Computed values

cubic Ru<sub>3</sub>Pt (Pm-3m, No. 221) by r2SCAN+rVV10 => density of states within about 0.2 eV of the Fermi level 0.973 states/eV per atom, mean Fermi velocity 6.057 10⁵ m/s
monoclinic TiSnSe<sub>4</sub> (P2/m, No. 10) by PBE+D3(BJ) => density of states within about 0.2 eV of the Fermi level 0.295 states/eV per atom
cubic FeCo<sub>3</sub> (Pm-3m, No. 221) by AM05 => density of states within about 0.2 eV of the Fermi level 1.026 states/eV per atom, spin polarisation near the Fermi level -64.38 %, largest spin moment on one atom 2.545 μB
trigonal TaSn (P-3m1, No. 164) by BLYP (remark: doubtful) => density of states within about 0.2 eV of the Fermi level 0.642 states/eV per atom
CaCd2AsBi (P3m1), on the lattice of CaMg2AsBi by DFT-LDA => density of states within about 0.2 eV of the Fermi level 0.043 states/eV per atom
orthorhombic B<sub>2</sub>NSb (Cmm2, No. 35) by DFT-LDA => density of states within about 0.2 eV of the Fermi level 0.235 states/eV per atom, mean Fermi velocity 6.508 10⁵ m/s
CoCu (P-6m2) by DFT (PBE) => density of states within about 0.2 eV of the Fermi level 0.975 states/eV per atom, mean Fermi velocity 3.223 10⁵ m/s, spin polarisation near the Fermi level -65.53 %, largest spin moment on one atom 1.596 μB
orthorhombic ordered Ta<sub>0.5</sub>Nb<sub>0.5</sub>N (Imm2, No. 44), -3% biaxial strain in the (100) plane, other dimensions held by DFT (PBE) => density of states within about 0.2 eV of the Fermi level 0.078 states/eV per atom
TiPt3Si3Ge (Pm), +2% uniaxial strain along [010], other dimensions held by DFT (PBE) => density of states within about 0.2 eV of the Fermi level 0.546 states/eV per atom, energy relative to the unstrained cell 3.324 meV/atom, uniaxial stress, positive in tension 3.457 GPa
cubic RhCoAl<sub>2</sub> (Fm-3m, No. 225) by r2SCAN meta-GGA => density of states within about 0.2 eV of the Fermi level 0.343 states/eV per atom, mean Fermi velocity 3.988 10⁵ m/s
Nb<sub>2</sub>CAs MAX phase (P6<sub>3</sub>/mmc, No. 194), -1.2% biaxial strain in the (0001) plane by WC => density of states within about 0.2 eV of the Fermi level 0.372 states/eV per atom
monoclinic Pt<sub>3</sub>PdGe<sub>2</sub>Si<sub>2</sub> (Pm, No. 6) by r2SCAN+rVV10 => density of states within about 0.2 eV of the Fermi level 0.231 states/eV per atom